Calculated properties

With rev-vdW-DF2//r2SCAN+rVV10, we obtain for the etch step *AuCl + *Cl → AuCl2(g) (the Au is an adatom, and takes Cl from the terrace) on Au(111) with 5.2 Cl per nm² on its terrace (1.16 nm² cell) (remark: not checked against measurements) an energy barrier of 0.21 eV and a barrier for the reverse step, starting from the adsorbed products of 0.98 eV.
With ωB97M-V//r2SCAN+rVV10, we obtain for the ligand transfer F* + Hacac → acac* + HF, which hands acac to a top Al atom (originally bonded to 2 O and 2 F) on am-Al2O3 with 7.2 F per nm² of surface (1.11 nm² slab cell) (remark: r2SCAN+rVV10 missed its lab check on barriers; a higher saddle may lie on the way; one patch of a glass that a learned potential made; the barrier may be largely the molecule's release from another site; the surface is metastable, as it has a lower form) a reaction barrier with respect to the adsorbed reactant of 1.34 eV, a saddle-point energy relative to the separated reactants of -0.42 eV and a barrier for the reverse step, starting from the adsorbed products of 0.14 eV.
Calculations on the reaction PH2* → PH* + H* (decomposition of an adsorbed fragment; the group's H moves to a surface As atom that is three or more bonds from its site, and its P atom bonds to a surface Ga atom that is two bonds from its site) at two bonded surface atoms (Ga-PH2 and As-H) on otherwise unpassivated GaAs(110) surface (in-plane supercell area 1.35 nm²) with rev-vdW-DF2//r2SCAN+rVV10 (remark: r2SCAN+rVV10 missed its lab check on barriers) yield an activation energy Ea of 1.64 eV and a reverse reaction barrier of 0.38 eV.
Calculations on the reaction Ga(C2H5)3(g) + H* → Ga(C2H5)2* + C2H6(g) (exchange with a surface group; the molecule's C atom bonds to the surface group's H atom, and the rest of the molecule stays on the surface) at a surface N atom on H-covered (000-1) surface of AlN (3/4 ML H, 1.00 nm² supercell) with RPBE//r2SCAN+rVV10 (remark: not checked against measurements) yield an activation energy with respect to the adsorbed reactant of 1.14 eV, a ΔETS with reactants at infinite separation as reference of 1.09 eV and a ΔE‡_rev (adsorbed products) of 1.20 eV.
With ωB97M-V//r2SCAN+rVV10, we obtain for the reaction Ru(C6H6)(chd·H)* + H2 → RuH(C6H6)* + chd·H2 on amorphous Si3N4 with 4.3 NH2 and 4.3 NH per nm², carrying the product of N-H* + Ru(C6H6)(chd) → N-Ru(C6H6)(chd·H)* (in-plane cell area 1.16 nm²) (remark: not checked against measurements; a lower path may exist; a spin crossing wasn't calculated; its edge-sharing tetrahedra may be unusually reactive; one patch of a glass that a learned potential made; the precursor's own reaction is doubtful; the slab has a lower form) an energy barrier with respect to the adsorbed state of 0.47 eV and a ΔE‡ relative to the separated reactants of 0.34 eV.
Calculations on the reaction Si2H6 → SiH2(SiH3)* + H* (opening one of the surface's Si-Si bonds) on 2×1-reconstructed Si(100) with both atoms of each dimer terminated by one Cl apiece (in-plane cell area 1.18 nm²) with ωB97M-V//r2SCAN+rVV10 (remark: r2SCAN+rVV10 missed its lab check on barriers; a higher saddle may lie on the way; a lower, reacted state exists) yield an energy barrier with respect to the adsorbed state of 2.31 eV.
Calculations on the reaction SiHCl3 → SiHCl2* + Cl* on buckled-dimer p(2×2) phase of the clean (100) face of germanium (in-plane cell area 1.28 nm²) with rev-vdW-DF2//r2SCAN+rVV10 (remark: r2SCAN+rVV10 missed its lab check on barriers; a lower path may exist) yield an energy barrier with respect to the adsorbed state of 0.42 eV and a ΔE‡ relative to the separated reactants of 0.02 eV.
Calculations on the reaction Cl* + H* → HCl(g) (recombinative desorption) at the two atoms of one dimer (Si-Cl and Si-H) on Si(001)-2×1 with H background coverage around the reaction site and one Ga surface atom at the nearest like site not bonded to that site (Ga without H, 2.36 nm² supercell) with r2SCAN+rVV10 (remark: this method missed its lab check on barriers; the saddle may be that of another motion) yield an activation energy Ea of 2.81 eV, a ΔE‡_rev (adsorbed products) of 0.02 eV and an energetic span of the reaction path, desorption included (largest rise from any state to a later one) of 3.03 eV.
Calculations on the reaction Ru(EtCp)* + H2 → RuH(EtCp)* + H* (with that H on an atom that held the fragment) on methylated amorphous SiO2 (a model of SiOCH), with 2.8 Si-CH3 and 1.4 OH per nm², carrying the product of O-H* + Ru(EtCp)2 → O-Ru(EtCp)* + EtCpH (in-plane cell area 1.45 nm²) with HSE06-D3(BJ)//r2SCAN+rVV10 (remark: not checked against measurements; one patch of a glass that a learned potential made; the precursor's own reaction is doubtful; the slab may have a lower form) yield an energy barrier with respect to the adsorbed state of 0.94 eV, a ΔE‡ relative to the separated reactants of 0.40 eV and a reaction energy with the products still adsorbed, referenced to the separated reactants of 0.29 eV.
Calculations on the etch step *Ga + *OH + HF(g) → *Ga-F + H2O(g) (HF turning OH into H2O, with its F going to Ga) on a-InGaZnO4 with 6.9 OH/nm² (1.16 nm² slab cell) with RPBE//r2SCAN+rVV10 (remark: not checked against measurements; one patch of a glass that a learned potential made; the barrier may be largely the molecule's release from another site; the surface is metastable, as it has a lower form) yield a reaction barrier with respect to the adsorbed reactant of 0.61 eV, a saddle-point energy relative to the separated reactants of 0.17 eV, a barrier for the reverse step, starting from the adsorbed products of 0.81 eV and an effective barrier including desorption, defined as the largest rise from any state to a later state of 0.61 eV.
Calculations on the reaction B-N + NH3 → B-NH2 + H-N of one molecule with one B-N bond in a-BN (sp²) (averaged over 3 representative bonds) with PBE0-D3(BJ) on r2SCAN+rVV10 geometries (remark: barely checked against measurements; the glass is a bond-switching model; probably about 0.2 eV too low, to judge by coupled cluster on molecules; at some sites the attacked bond doesn't fully break; at some sites it includes the molecule's move from another atom, where it may react more easily; at some sites the molecule is no longer intact at the start) yield an activation energy Ea from the lowest-energy pre-reaction state at the bond of 1.95 eV.
With rev-vdW-DF2//r2SCAN+rVV10, we obtain for the reaction GaCl3 → GaCl2* + Cl* on clean TiN(100) (in-plane cell area 1.16 nm²) (remark: r2SCAN+rVV10 missed its lab check on barriers; a higher saddle may lie on the way; other bonds change too; the adsorbed molecule has a nearly broken bond; the saddle may be that of another motion) an energy barrier with respect to the adsorbed state of 0.45 eV.
With optB88-vdW//r2SCAN+rVV10, we obtain for the reaction C4H12NSi* + H2O → C4H13NOSi + H* at a full inhibitor layer of bis(dimethylamino)dimethylsilane (bound by SiMe2(NMe2)2 → SiC4H12N* + C2H6N*; 1.3 per nm²) on pristine W(110) (in-plane cell area 1.48 nm²) (remark: r2SCAN+rVV10 missed its lab check on layers' densities and losses) an energy barrier with respect to the adsorbed state of 0.27 eV, a ΔE‡ relative to the separated reactants of 0.07 eV, a largest step barrier relative to a minimum on the path of 0.61 eV, a reaction energy with the products still adsorbed, referenced to the separated reactants of -0.84 eV, a net reaction energy with reactants and products at infinite separation of 0.45 eV and an energy required to desorb the gaseous product of 1.29 eV.
Calculations on the reaction Ru(EtCp)2 → C14H17Ru* + H* (by C-H scission; Ru(EtCp)2 = bis(ethylcyclopentadienyl)ruthenium) on bare WC(0001), ending in W (in-plane cell area 0.88 nm²) with optB88-vdW//r2SCAN+rVV10 (remark: r2SCAN+rVV10 missed its lab check on barriers; crowded by its periodic images; the adsorbed molecule has a nearly broken bond) yield an energy barrier with respect to the adsorbed state of 0.50 eV.
With r2SCAN+rVV10, we obtain for the etch step PF3(g) → F (on 1 Zr) + PF2 (on 1 O and 2 Zr) (PF3 breaking its P-F bond) on bare monoclinic ZrO2(-111) (1.33 nm² cell) (remark: not checked against measurements; the path starts from an adduct; the saddle covers only a later part of the step) a reaction barrier measured from the adsorbed initial state of 0.08 eV, a saddle-point energy relative to the separated-reactant asymptote of -1.42 eV and an overall activation barrier ΔE‡ (largest uphill difference between any state and a subsequent one) of 0.08 eV.
With r2SCAN+rVV10, we obtain for the reaction C2H4(g) → C2H4* (addition to dangling bonds; one C atom bonds to the bare site) at a bare Si atom on otherwise hydrogen-covered 4H-SiC(11-20) (H* on an C next to the site, 1.07 nm² cell) (remark: this method missed its lab check on barriers; no saddle was found) an Ea from the start of the path of 0.00 eV.